Calculated properties

## zinc-blende gallium arsenide (space group F-43m), silicon interstitial, uncharged
DFT (r2SCAN) results
remark: its structure depends on the supercell's size
on-site IFC of Si (softest axis): 8.1 eV/Å²
Si self-force constant in the principal direction of intermediate stiffness: 11.8 eV/Å²
on-site force constant of Si along the stiffest direction: 15.7 eV/Å²

## alpha-Al2O3 (space group R-3c), interstitial Si, charge +2
DFT (r2SCAN) results
direction-independent on-site spring constant k of silicon: 39.7 eV/Å²